DFT results

Within HSE06, a C interstitial defect in monoclinic hafnia (charge +3, spin 1/2, about C1 symmetry, nucleus: Hf with 7 O at 2.03 to 2.23 Å and 1 C at 2.62 Å, 2.62 Å from the atom with the most spin) (remark: this charge is never the stable one; the isotropic part lacks core polarization) is found to have an A_iso(¹⁷⁷Hf) of 13.9 MHz and a dipolar ¹⁷⁷Hf hyperfine coupling constant T (A∥ = a_iso + 2T) of -0.61 MHz.